* Cu substituting for Sc at the Σ5 (310)[001] symmetric tilt grain boundary in L12 Al3Sc, 0.95 solute atoms per nm²: r2SCAN + Landauer transport (remark: this method missed its lab check on pure metals' clean boundaries; may not be converged) ΔγGB (specific resistance change from the clean GB) 0.32 fΩ m², specific resistance 2.11 fΩ m², average electron reflection coefficient 54.9 %, Landauer conductance divided by cross-sectional area 0.2608 ×10¹⁵ S/m²
* aqueous-phase reaction of HF, aided by H3O⁺, with the silicon nitride model compound Si(NH2)(OH)2-NH2 to break the Si–N bond, 3 additional explicit water molecules, 1 M preassociated etchant, associative pathway: PBE0-D3(BJ)/SMD//B3LYP-D4 (remark: this method missed its lab check) ΔG of the reactant complex vs. separated reactants (25 °C) -28.4 kJ mol⁻¹, Gibbs free energy of the first transition state (Si-O bond formation) relative to the separated reactants at 25 °C -11.5 kJ mol⁻¹, Gibbs free energy at 25 °C of adduct intermediate Int1 referenced to the infinitely separated reactants -38.9 kJ mol⁻¹, Gibbs free energy of TS2 (2 H transfers) relative to the separated reactants at 25 °C -30.8 kJ mol⁻¹, relative free energy at 25 °C of the adduct formed as the second intermediate, with the sum of the isolated reactants set to zero -87.9 kJ mol⁻¹, Gibbs energy ΔG at 25 °C of the third TS referenced to the separated reactants (Si–F bond formation accompanied by 3 hydrogen transfers) -39.5 kJ mol⁻¹